α-aluminium oxide, fluorine atom occupying an oxygen lattice site complexed with a hafnium atom occupying an aluminum lattice site, charge -1, spin 1/2, about C1 symmetry, nucleus: Al with 5 O at 1.89 to 2.05 Å, 3.05 Å from the atom with the most spin; hybrid DFT (HSE06) (remark: the isotropic part lacks core polarization); principal ²⁷Al hyperfine value (smallest in size): -94.0 MHz; principal ²⁷Al hyperfine value (middle in size): -97.2 MHz; principal ²⁷Al hyperfine value (largest in size): -104 MHz
wurtzite AlN (P63mc), Ru on Al's site, charge -2, spin 3/2, about C3v symmetry, nucleus: Al with 4 N at 1.81 to 1.92 Å, 3.1 Å from the atom with the most spin, mean of 6 alike; hybrid DFT (HSE06) (remark: the isotropic part lacks core polarization); principal ²⁷Al hyperfine value (smallest in size): 0.32 MHz; principal ²⁷Al hyperfine value (middle in size): -1.25 MHz; principal ²⁷Al hyperfine value (largest in size): -1.62 MHz